DFT results

Tl2WO4 (P212121), (102) surface by r2SCAN+rVV10 (remark: perhaps lowered by a distortion) -> surface energy per unit area 0.35 J/m²
cubic ordered Hg₀.₂₅Cd₀.₇₅Te (P-43m) by r2SCAN+rVV10 -> G 13 GPa, Young's modulus 37 GPa
monoclinic NaO₃Te (P2₁/c) by r2SCAN+rVV10 -> bulk modulus B 125 GPa
rhombohedral Ga₂GeSe₂Si (R3m) by the study of doping limits (r2SCAN+rVV10, against HSE06's band edges) -> p-type doping limit above the VBM -0.76 eV
(103) monoclinic Ru₂Si₂Sm surface (P2₁/m) by DFT (r2SCAN) -> surface energy per unit area 1.74 J/m²
rhombohedral Cd₇Pt₃ (R3) by DFT (r2SCAN) -> ΔHf -0.26 eV per atom
(011) orthorhombic GeSr₂ surface (Pnma) by DFT (r2SCAN) -> surface energy per unit area 0.63 J/m²
cubic Hf₆Pd₁₆Si₇ (Fm-3m) by DFT (LDA) -> average volume per atom 14.7 Å³ per atom
orthorhombic Ba₃Cu₃InO₁₂Sc₃ (I222) by r2SCAN+U -> G 66 GPa, Young's modulus 170 GPa
rhombohedral Mo₂TaW₂ (R-3m) by DFT (r2SCAN) -> density ρ 15.25 g/cm³, energy above the lowest-energy combination of other phases 9 meV/atom, cohesive energy 7.14 eV per atom, total density of states (TDOS) at EF 0.40 per eV per atom
Ta (P2/m), no spin by DFT (r2SCAN) -> ΔHf 0.06 eV per atom
cubic MnRu₂Te (Fm-3m) by DFT (r2SCAN) -> total magnetic moment per atom 1.23 Bohr magnetons per atom
monoclinic H₂O₃Ti (P2₁/c) by hybrid DFT (HSE06) -> calculated minimum direct band gap 5.08 eV
Ti6Ru6OsAl (C2/m), (51-3) surface by DFT (r2SCAN) -> work function φ 4.60 eV
tetragonal Ba₂Ca₂H₅RbS₄Sr₂ (I4/mmm) by DFT (r2SCAN) -> average volume per atom 23.3 Å³ per atom
tetragonal LiRu₄Ta₃ (I4/mmm) by DFT (r2SCAN) -> bulk modulus B 238 GPa
triclinic F₄₈In₇Sc₇SnSr (P1) by r2SCAN0 -> calculated Eg 8.84 eV
rhombohedral AlBiCl₄ (R3) by DFT (r2SCAN) -> total magnetic moment per atom 0.00 Bohr magnetons per atom
(201) orthorhombic CaGe₂O₅ surface (Pbam) by DFT (r2SCAN) -> semi-local DFT electron affinity (EA) 3.75 eV, semi-local DFT ionization potential (IP) 7.54 eV
(331) cubic Co₂SbSc surface (Fm-3m) by DFT (r2SCAN) -> work function φ 3.52 eV
hexagonal N₂SbZr₂ (P6₃/mmc) by DFT (r2SCAN) -> bulk modulus B 135 GPa
Lu6Pt7Cu (R-3), (11-20) surface by DFT (r2SCAN) -> surface energy per unit area 1.35 J/m²
tetragonal F₄ORbSb (P4/m) by r2SCAN+rVV10 -> calculated minimum direct band gap 4.67 eV
HgCd2O3 (R-3m) by hybrid DFT (HSE06) -> calculated minimum direct band gap 1.48 eV